Calculated properties

| Formula | Space group | System | Method | Remark | Energy of formation [eV] |
|---|---|---|---|---|---|
| NbSe7TeW3 | P3m1 | neutral Se vacancy defect (site 4 of 7), 48-atom cell, chemical potentials of the pure elements | mBEEF | doubtful: it includes the strain energy of another functional's geometry | 1.79 |
| FePdPtV | I-4m2 | neutral Fe antisite on the Pd site, 32-atom cell, chemical potentials of the pure elements | r2SCAN meta-GGA | doubtful | 0.15 |
| Ba4GeI2Te | P2/m | neutral Ba vacancy defect (next to 2 Ge, 3 I and 1 Te), 32-atom cell, chemical potentials of the pure elements | HSE06 hybrid DFT | doubtful: it includes the strain energy of another functional's geometry | 2.80 |
| Li7VN4 | P42/nmc | neutral V vacancy, 48-atom cell, from the pure elements | PET-OMat-S (machine-learned potential) | - | 11.61 |
| Al2CuPt2Ru | P-4m2 | neutral Ru vacancy defect, 24-atom cell, chemical potentials of the pure elements | MACE-MPA-0 (machine-learned potential) | doubtful: it relaxed to a cell whose proportions differ from the given one's by over 8% | -0.32 |
| SrCuF4 | I4/mcm | neutral Sr vacancy, 24-atom cell, from the pure elements | HSE06 hybrid DFT | doubtful: it includes the strain energy of another functional's geometry | 13.32 |
| Ba2O6UZn | Fm-3m | neutral O vacancy defect, 40-atom cell, chemical potentials of the pure elements | r2SCAN meta-GGA | doubtful: the cell isn't fully relaxed | 4.40 |
| C4HfNbTa2 | Pmm2 | neutral Hf vacancy defect, 32-atom cell, chemical potentials of the pure elements | PET-MAD-S 1.6 (machine-learned potential) | - | 5.76 |
| Al3GaN6Sc2 | P3m1 | neutral N vacancy defect (site 6 of 6), 48-atom cell, chemical potentials of the pure elements | MACE-MPA-0 (machine-learned potential) | - | 3.86 |
| C7GeSi7Sn | Cm | neutral Si vacancy defect (site 4 of 7), 48-atom cell, chemical potentials of the pure elements | PET-OMAD-S (machine-learned potential) | - | 2.06 |
| NaO9Sr2Ta3 | P-3m1 | neutral Sr antisite on the Ta site (site 1 of 2), 45-atom cell, chemical potentials of the pure elements | HSE06 hybrid DFT | doubtful: it includes the strain energy of another functional's geometry | 0.09 |
| AgMgPdZr | F-43m | neutral Ag antisite on the Zr site, 32-atom cell, chemical potentials of the pure elements | rev-vdW-DF2 | doubtful: it includes the strain energy of another functional's geometry | 0.82 |
| PtSe8SnZr2 | P3m1 | neutral Pt antisite on the Zr site (site 1 of 2), 36-atom cell, chemical potentials of the pure elements | MS-PBEl | doubtful: it includes the strain energy of another functional's geometry | 3.67 |
| CuF6PdTl2 | I4/mmm | neutral F interstitial, 30-atom cell, chemical potentials of the pure elements | DFT (PBEsol) | - | -0.17 |
| GeN4Si2 | P21/m | neutral Si vacancy defect (site 2 of 2), 28-atom cell, chemical potentials of the pure elements | DFT (PBEsol) | doubtful: the cell isn't fully relaxed | 11.87 |
| Hf4Ru5Zn | P4/mmm | neutral Ru antisite on the Zn site, 40-atom cell, chemical potentials of the pure elements | r2SCAN meta-GGA | doubtful | 1.40 |